{"formula": "ZrNbGa", "sg": "I4/mmm, tetragonal", "xc": "r2SCAN meta-GGA", "formation energy [eV/atom]": -0.52}
{"formula": "PtPd₂NiGe₄", "sg": "Pm, monoclinic", "xc": "r2SCAN+rVV10", "remark": "doubtful: it includes the strain energy of another functional's geometry", "formation energy [eV/atom]": -0.41}
{"formula": "ditantalum silicide (Ta₂Si)", "sg": "I4/mcm, tetragonal", "measured": "formation enthalpy -125.6 kJ/mol (298 K)", "xc": "DFT (PBEsol)", "formation energy [eV/atom]": -0.60}
{"formula": "Mg₃Ni₂In₂", "sg": "R3̄m, rhombohedral", "xc": "r2SCAN+rVV10", "formation energy [eV/atom]": -0.17}